Simulation summary

TlCrSnS4 (Pm) by r²SCAN with spin–orbit coupling -> local orbital moment on Cr for spin quantisation along the a axis -0.019 μ_B, Cr orbital moment for magnetization along the b axis -0.017 μ_B
BaSr5 (C2/m) by r2SCAN -> energy of cohesion 1.86 eV per atom, electronic density of states at the Fermi level N(EF) 0.32 per eV per atom, Sommerfeld parameter γ from the bare DOS at EF 4.44 mJ/(mol K²), crystallographic density Dx 2.74 g cm⁻³
Ba2AuZn3Ga4 (P-4m2) by r2SCAN -> absolute value of the nuclear quadrupole coupling constant of gold 67.8 MHz, highest Au NQR frequency 33.9 MHz
monoclinic nickel diphosphide (C2/c), single point on the r2SCAN geometry by G0W0@PBE -> theoretical minimum direct energy gap 0.63 eV [measured: band gap = 0.5 eV (monoclinic, polycrystal, thermal gap, extrapolated to 0 K, resistivity versus temperature)]
Wadsley–Roth Nb9O21(PO4) (I-4), nitrogen-for-oxygen substitution, at (x, y, z) = (0.05, 0.12, -0.0), Wyckoff 8g by r²SCAN with HSE06 band edges (remark: By its imaginary polar vibration the perfect crystal would distort at 0 K, and these numbers are for the undistorted form) -> classical electron capture barrier for charge state 0 0.14 eV
AuIrSe4 (P2/m) by r2SCAN -> absolute value of the nuclear quadrupole coupling constant of iridium 140 MHz, highest Ir NQR frequency 71.0 MHz
CdO (cadmium monoxide) (P3m1) by HSE06 with spin–orbit coupling -> intrinsic conductivity normalised by the relaxation time τ at 600 K 0.00025 ×10¹⁸ per Ω m s, intrinsic conductivity normalised by the relaxation time τ at 900 K 0.014 ×10¹⁸ per Ω m s
MgNiPt4Ga2 (P4/mmm) by r2SCAN -> main component Vzz of the EFG tensor at Pt 15.2 ×10²¹ V/m², Pt-site field-gradient asymmetry parameter 0.63
HgRuF6 (P-1) by r2SCAN -> main component Vzz of the EFG tensor at Hg 13.4 ×10²¹ V/m², Hg-site field-gradient asymmetry parameter 0.78, absolute value of the nuclear quadrupole coupling constant of mercury 125 MHz, highest Hg NQR frequency 68.6 MHz
TaAs(001)/Ge4As2Te7(0001) junction by r²SCAN+rVV10 -> shortest interfacial contact distance 3.49 angstrom, interface dipole potential -0.01 eV
BaMg5Sb4 (P-3m1), valence-band holes by r²SCAN with spin–orbit coupling (remark: The undoped crystal's own electrons and holes change the coefficient by 10 μV/K or more up to 10¹⁸ per cm³ at 600 K and up to 10¹⁹ at 900 K, and the second set's often at heavier doping and lower temperature too. Those values, of which some even have their sign reversed, hang on the gap, and on giving electrons and holes the same relaxation time. r2SCAN usually makes a gap too narrow. HSE06 gives these bands a gap of 0.65 eV) -> thermopower at 900 K for a doping level of 1e+18 cm⁻³ -36 uV/K
NiPd14Au (Amm2) by r2SCAN -> main component Vzz of the EFG tensor at Ni 0.60 ×10²¹ V/m², Ni-site field-gradient asymmetry parameter 0.44, absolute value of the nuclear quadrupole coupling constant of nickel 2.36 MHz, highest Ni NQR frequency 1.22 MHz, main component Vzz of the EFG tensor at Au 5.15 ×10²¹ V/m², Au-site field-gradient asymmetry parameter 0.61
Ni3PtZn4 (Pmmm) by r2SCAN -> main component Vzz of the EFG tensor at Pt 15.3 ×10²¹ V/m², Pt-site field-gradient asymmetry parameter 0.01
Ni3RhZn (P21/m) by r²SCAN with spin–orbit coupling -> μ₀H_K 1.6 T
Mg2AuGa2 (C2/m), recoil-free γ-ray resonance absorption by gold-197 by r2SCAN -> gold quadrupole splitting Δ -1.50 mm/s, main component Vzz of the EFG tensor at Au -13.7 ×10²¹ V/m², Au-site field-gradient asymmetry parameter 0.47
CuAlSe2(101)/ZnSnP2(101) junction, fit 2 by r²SCAN+rVV10 -> interface dipole energy 0.09 eV
PtCu8Au2 (Immm) by r2SCAN -> main component Vzz of the EFG tensor at Pt -4.16 ×10²¹ V/m², Pt-site field-gradient asymmetry parameter 0.62, main component Vzz of the EFG tensor at Au 9.78 ×10²¹ V/m², Au-site field-gradient asymmetry parameter 0.91, absolute value of the nuclear quadrupole coupling constant of gold 129 MHz, highest Au NQR frequency 73.0 MHz
EuPtCd (Pnma) by r2SCAN -> main component Vzz of the EFG tensor at Pt -17.7 ×10²¹ V/m², Pt-site field-gradient asymmetry parameter 0.90
ferroelectric orthorhombic hafnium dioxide, calcium-for-hafnium substitution, in the growth limit that most favours this defect by r²SCAN with HSE06 band edges (remark: further charges may be stable) -> midgap formation energy -0.38 eV
Y2FeSi4 (Amm2) by r2SCAN -> AFM–PM transition temperature TN 185 K, mean-field critical temperature 304 K, θCW 70 K, bandwidth of the spin-wave dispersion 161 meV, highest magnon speed 39 km s⁻¹
Y3Rh8Pt (R-3m) by r2SCAN -> main component Vzz of the EFG tensor at Pt -19.6 ×10²¹ V/m², Pt-site field-gradient asymmetry parameter 0.00
Si3Ge(210) [diamond structure (310)]/BiInO3(100) by r²SCAN+rVV10 with HSE06 band edges (remark: this method missed its lab check) -> conduction band offset (film relative to the substrate) -0.38 eV
CeYCu2O2Se2 (P4mm) by r2SCAN -> mean Bader atomic volume of cerium 18.3 Å3, mean Bader atomic volume of yttrium 13.8 Å3, mean Bader atomic volume of copper 13.4 Å3, mean Bader atomic volume of oxygen 12.7 Å3, mean Bader atomic volume of selenium 26.0 Å3
Sm6IrBr10 (P-1) by r²SCAN+rVV10 -> ΔEf -1.88 eV per atom
Cs2AgHg2Br8 (C2/m) by r²SCAN+rVV10 -> main component Vzz of the EFG tensor at Hg -47.6 ×10²¹ V/m², Hg-site field-gradient asymmetry parameter 0.21, absolute value of the nuclear quadrupole coupling constant of mercury 445 MHz, highest Hg NQR frequency 224 MHz
CsAu2SbSe4 (I222) by r²SCAN+rVV10 -> absolute value of the nuclear quadrupole coupling constant of gold 579 MHz, highest Au NQR frequency 292 MHz
rhombohedral perovskite lanthanum aluminum oxide, nitrogen-for-oxygen substitution by PBE0 -> (4+/3+) charge transition level above the VBM 0.88 eV, (3+/0) charge transition level above the VBM 1.71 eV, (0/1-) charge transition level above the VBM 2.34 eV
La2RhCu (P2_1/m) by r2SCAN -> ε′(633 nm) -0.48
Y2Zr8O19 (P-4m2), electrons by HSE06 with spin–orbit coupling -> thermopower at 900 K for a doping level of 1e+18 cm⁻³ -559 uV/K, thermopower at 900 K for a doping level of 1e+19 cm⁻³ -361 uV/K, thermopower at 900 K for a doping level of 1e+20 cm⁻³ -174 uV/K
YSc2AuO (P4/mmm) by r2SCAN -> main component Vzz of the EFG tensor at Au -1.08 ×10²¹ V/m², Au-site field-gradient asymmetry parameter 0.00, absolute value of the nuclear quadrupole coupling constant of gold 14.3 MHz, highest Au NQR frequency 7.13 MHz
MnPdAl2 (P4/mmm) by r2SCAN -> universal anisotropy index A^U 3.6
Mn3Al4 (C2/m) by r²SCAN with spin–orbit coupling -> magnetocrystalline anisotropy coefficient 0.31 MJ/m³, magnetic anisotropy energy (MAE) 0.064 meV per magnetic atom